{"compound": "MgTaVCoIr₂Sb₃", "space_group": "Cm", "method": "r²SCAN", "magnetization M [Bohr magnetons per atom]": 0.00}
{"compound": "RbMo₃Te₃", "space_group": "P6₃/m", "method": "r²SCAN", "magnetization M [Bohr magnetons per atom]": 0.00}